First-principles data

r2SCAN+rVV10//rev-vdW-DF2 predicts that the reaction Ti(N(CH3)2)2CpN* + H* → Ti(N(CH3)2)CpN* + HN(CH3)2* on N/Ti-terminated TiN(100) (remark: the same calculation in rev-vdW-DF2 missed its lab check) has a barrier height from the separately adsorbed reactants of 1.10 eV. HSE06 (relaxed in HSE06) gives H_O (one H on an O site) in amorphous In2O3 (remark: a learned potential made the glass; not checked against measurements; only 7 of 21 sites gave a value; leaves out levels buried in the valence band; some of its traps are shallow in r2SCAN, and may ionise in a larger cell) a standard deviation over sites of the occupied Kohn-Sham defect level, charge -1 of 0.16 eV. HSE06 on r2SCAN+rVV10 geometries gives a vacant O site at the 180° domain wall lying in the (100) plane of the polar o-phase (Pca2₁) of ZrO2 (with the tetragonal pattern reversed and the polar layers in register, charge 0, defect at (0.25, 0.75, 0.25) of the non-polar parent's cell, 3-fold O site, one defect per 51 Å² of wall) (remark: not checked against measurements; the wall slides freely from some places) a binding energy of the defect to the domain wall, positive for attraction of 0.363 eV. r2SCAN gives cubic Cu (Fm-3m) ((111)[11-2] shear superimposed on a constant hydrostatic tensile stress of 2 GPa, other stress components relaxed, stress and strain relative to the hydrostatic state) a Cauchy shear stress at 13.1% shear strain of 2.27 GPa, a Cauchy shear stress at 14% shear strain of 2.27 GPa, a Cauchy shear stress at 15.8% shear strain of 2.22 GPa and a Cauchy shear stress at 17.5% shear strain of 2.12 GPa. r2SCAN predicts that substitutional Al on the Co site at the Σ3 (112)[1-10] symmetric tilt grain boundary in CoSi2 (fluorite structure) (X_Co substitutional at the GB, distance to GB plane 2.0 Å, one X atom per 1.04 nm²) (remark: not checked against measurements) has an energy change on moving the solute from a substitutional site in bulk CoSi2 to the segregation site of 0.08 eV. ωB97M-V//ωB97X-D3(BJ) predicts that gaseous Sc(OH)2 (name: dihydroxoscandium) (remark: not checked against measurements) has a VIE of 6.07 eV, an adiabatic IE of 5.96 eV, a vertical electron affinity (VEA) of 0.57 eV, an AEA of 0.64 eV and an anion vertical electron detachment energy (VEDE) of 0.61 eV. r2SCAN-D4/SMD//B3LYP-D4 with no outer waters gives [MoO4]2- + C6H6O2 = [MoO3(C6H4O2)]2- + H2O (aqueous) (ligand, in any protonation state: catecholate) (remark: not checked against measurements, and ωB97M-V/SMD's mean absolute error on binding constants is 8.1 log units) a decimal logarithm of the equilibrium constant K at 25 °C of 3.3. PBEsol ΔSCF on r2SCAN+rVV10 geometries predicts that a surface Ir atom (bonded to 9 Ir, and to C of the adsorbate; 1.2 Å below the adsorbate-free surface's top heavy atom) beside intact adsorbed pyrrole on Ir(111) with a quarter monolayer of O adsorbed at fcc hollows in a (2×2) pattern (adsorption density 0.98 nm⁻²) (remark: its lab check passed, but had no case like this; a bond of the surface opens) has an Ir 4f7/2 core-level binding energy relative to E_F (calibrated against one experimental peak) of 60.67 eV and an Ir 4f7/2 BE shift from the substrate signal of -0.13 eV. LDA gives wurtzite AlN alloyed with La at 8.33% of the cation sites ((0001) film, -3% biaxial strain, one Al44La4N48 SQS) (remark: not checked against measurements) a unit-cell dimension a of 3.067 angstrom and a lattice constant c of 5.141 angstrom. DD-PBE0 gives a-InGaZnO (In:Ga:Zn = 1:4:1) with one O atom replaced by N (O site, pre-defect bonds 1.87/2.10 Å to Ga and 2.18 Å to In, E_F = E_C, vs. ½N2 and ½O2) (remark: a learned potential made the glass; not checked against measurements, and a related check on crystals missed; one site in one model) an E_f (q = +1) of 6.29 eV and an E_f (q = -1) of 3.50 eV. rev-vdW-DF2 gives an adlayer of TiCp on Al-terminated Al3Ti(110) (simulation cell of 1.87 nm² in the surface plane) (remark: the program warned about an electronic state) an eΦ at an adsorbate coverage of 1.6 per nm² of 3.96 eV, an average Bader charge per adsorbate at a coverage of 1.6 nm⁻² of 0.45 e, an eΦ at an adsorbate coverage of 3.7 per nm² of 3.87 eV, an average Bader charge per adsorbate at a coverage of 3.7 nm⁻² of 0.36 e, an eΦ at an adsorbate coverage of 4.3 per nm² of 3.50 eV and an average Bader charge per adsorbate at a coverage of 4.3 nm⁻² of 0.34 e. HSE06 predicts that substitutional Er in Ge has a minimum Er–Ge interatomic distance in charge state +1 of 2.70 angstrom, an off-center displacement of Er (charge state +1) of 1.07 angstrom, a minimum Er–Ge interatomic distance in charge state -1 of 2.79 angstrom and an off-center displacement of Er (charge state -1) of 1.13 angstrom. r2SCAN predicts that an O atom (bonded to 2 In and 2 Zn; 3.31 Å from the defect) at interstitial H (charge +1; as a hydroxyl; nearest metals Zn at 2.6 Å, In at 2.6 Å, In at 2.6 Å, Zn at 3.0 Å and Ga at 3.0 Å) in amorphous mixed oxide of indium, gallium and zinc in the atomic proportions 2:1:1 (remark: not checked against measurements; a learned potential made the glass; without the cell's charged background, about 0.2 eV higher per unit of positive charge; with the core hole its sign may differ) has an O 1s binding energy shift without final-state effects, relative to the O average in the defect-free film of 0.17 eV and an O 1s binding energy shift in the initial-state approximation, relative to the same atom without the defect of 0.05 eV. HSE06 gives a single SH-for-Se substitution in freestanding 1L InSe a favoured charge state q for E_F in the middle of the gap of 1 e, a maximum stable charge state of 1 e and a stable charge state, min. of -1 e. r2SCAN on r2SCAN+rVV10 geometries predicts that one CO molecule in BPSG (Si28B6P4O75 model, Si:B:P = 14:3:2) (bottleneck geometry for a single cell: centre to nearest atom of the empty glass 1.85 Å, shortest guest–glass separation C···O 2.43 Å) (remark: not checked against measurements; the glass is a bond-switching model; what the saddle joins is unconfirmed; the top is approximate, as no saddle converged) has a gas permeation barrier, taken as the maximum insertion energy along the easiest path through the glass with respect to the free gas of 1.54 eV and an activation energy for diffusion, from the most stable site to the top of the easiest path through the glass of 1.64 eV. r2SCAN+rVV10 predicts that MoO2Cl2 adsorbed on hydroxylated monoclinic HfO2(001), with 7.6 bridging OH per nm² (coverage 0.95 per nm², intact) has a Bader net charge on the adsorbed molecule or its fragments of -0.25 e and an adsorption-induced vacuum level shift of 0.58 eV. r2SCAN+rVV10 gives trimethyl(pyrrolidino)silane adsorbed on amorphous SiO2 with 4.1 OH per nm² (non-dissociative adsorption, θ = 0.69 nm⁻²) (remark: this method missed its lab check; one small patch, and a learned potential made the glass; the surface is metastable, as it has a lower form; at best metastable, as a reacted form is lower in r2SCAN+rVV10) an adsorption energy E_ads (negative = exothermic) of -1.16 eV. r2SCAN+rVV10 gives the reaction Si-O + H2O → Si-OH + H-O of one molecule with one Si-O bond in amorphous MgSiO3 network (at one 1.61 Å bond picked as typical, with the attacked Si bonded to 4 O, and the leaving O to 1 Si and 3 Mg at angles of 82°, 99° and 113° to the bond, with the molecule beside it, before it reacts) (remark: a learned potential made the glass; other bonds change too) a Bader charge on the attacked Si atom of 3.23 e, a Bader effective charge of the departing O atom of -1.63 e, a Bader charge of the oxygen from the molecule of -1.35 e and a partial charge (Bader) on the transferred H of 0.61 e. rev-vdW-DF2//r2SCAN+rVV10 gives the reaction Hf(NO3)4 → HfN4O12* (with its ring open) at a full inhibitor layer of acetic acid (bound by AcOH → C2H3O2* + ½ H2; 7.4 per nm²) on bare W(110) (1.48 nm² cell) (remark: not checked against measurements; its electronic state is in doubt; other bonds change too; the inhibitors move aside, over an unknown barrier) a reaction energy from the separated reactants to the adsorbed products of -2.08 eV. PBEsol on HSE06 geometries gives interstitial Ti in wurtzite GaN (P63mc) (charge +1, spin 3/2, about C3v symmetry, nucleus: Ga with 4 N at 1.92 to 2.04 Å and 1 Ti at 2.56 Å, 2.56 Å from the atom with the most spin, mean of 3 alike) (remark: the ground state is unsure) a ⁶⁹Ga quadrupole coupling constant of 24.2 MHz and a net unpaired spin inside the atomic Voronoi polyhedron of 0.057 electrons. LDA predicts that polar orthorhombic (Pca21) Hf0.5Zr0.5O2 with Mn on 6.25% of the cation sites and compensating vacancies on 3.12% of the O sites (stress-free, one quasi-random Hf15Zr15Mn2O62 cell, uniform polarization reversal through the tetragonal structure) (remark: not checked against measurements) has a transition-state energy for polarization switching, relative to the initial polar state of 37.8 meV per formula unit, a total energy change on polarization reversal with the dopant configuration frozen of 21.2 meV per formula unit and a spontaneous polarization P_s (half the switched charge along c) of 48.3 μC/cm². scalar-relativistic Hartree-Fock gives the Cl + Tl system (two neutral atoms in free space) (most stable electronic state found, E = 0 for the dissociated atoms) (remark: not checked against measurements; lacks spin-orbit coupling, which matters here) a V(r = 1 Å) of 160.4 eV, a V(r = 1.1 Å) of 105.6 eV, a V(r = 1.2 Å) of 70.59 eV, a V(r = 1.3 Å) of 47.23 eV, a V(r = 1.4 Å) of 31.25 eV and a V(r = 1.5 Å) of 20.17 eV. B2GP-PLYP-D3(BJ)//ωB97X-D3(BJ) predicts that dissociative electron capture by gaseous CF3CHF to give CF3CH⁻ and atomic fluorine (parent molecule: 1,2,2,2-tetrafluoroethyl radical) (remark: not checked against measurements) has a thermochemical threshold at 0 K of 3.18 eV. PBE0-D3(BJ)//ωB97X-D3(BJ) gives the gas-phase dissociation GaH2(SiMe3) → GaH(SiMe3) + H (remark: not checked against measurements) a bond strength (BDE, 0 K) of 3.15 eV.